Simulation summary

Q: What does r2SCAN+rVV10 give for a free-standing (001) film of 6 cation layers cut from tetragonal (P42/nmc) Hf0.5Zr0.5O2 (indexed on a 3.6 × 3.6 × 5.2 Å cell, Hf and Zr in alternate planes, with 1 × (O added as a peroxide) on each face per 26 Å² cell) (remark: not checked against measurements; rough)?
A: The energy of a triplet state above the singlet is 3.9 eV.

Task: estimate the r2SCAN+rVV10 result for a substrate-free ZrO2 film 8 cation layers thick, cut parallel to the (011) plane of the monoclinic P21/c crystal (surface peroxide formed by adding 3 O to each face of the 38 Å² cell) (remark: not checked against measurements; rough).
Answer: energy of a triplet state above the singlet 4.1 eV